First-principles data

- HfSnS4 in #74, (110)-oriented surface, film thickness 7.7 Å: GGA-PBEsol electron affinity 5.28 eV
- Na3HF2 in C2/m, (001) surface, 6.3 Å film: GGA-PBEsol electron affinity 0.70 eV
- HfO2 in Pca21, (100) surface, 13.2 Å film: PW91 electron affinity 2.95 eV [expt.: HfO2 (phase not stated): electron affinity = 2.5 eV]
- Sb4SeSTe4 in #6, sheet, 2L: optB88-vdW (remark: doubtful) electron affinity 4.70 eV
- BaPbSn2O6 in #121, (100)-oriented surface, film thickness 8.8 Å: GGA-PBEsol electron affinity 4.82 eV
- GaAlS3 in #8, (010)-oriented surface, film thickness 3.6 Å: PBE+D3(BJ) electron affinity 3.96 eV
- CSi2N4 in #11, (010)-oriented surface, film thickness 6.9 Å: GGA-PBEsol electron affinity 4.33 eV
- Al5PAs3Sb in #44, (010)-oriented surface, film thickness 8.2 Å: GGA-PBEsol electron affinity 4.29 eV